First-principles data

Calculations on Rb2TeSe4 (C2/m) with G0W0 from r2SCAN (with r2SCAN's spin-orbit coupling added) yield a calculated minimum direct band gap (G0W0+SOC) of 2.08 eV and a calculated direct QP gap minus fundamental QP gap (G_0W_0, SOC included) of 0.13 eV. With r2SCAN meta-GGA, we obtain for the NaErP2S6 (011) surface (P-1) a surface energy per unit area of 0.1 J m⁻².